formula	symmetry	method	shear modulus (Hill average) [GPa]	Young's modulus (Hill average) [GPa]	elastic constant C11 [GPa]	elastic constant C12 [GPa]	elastic constant C13 [GPa]	elastic constant C33 [GPa]
MgZnSe2	I-42d	PET-OMAD-S (machine-learned potential)	19.22	51.44	69.61	45.19	45.36	66.81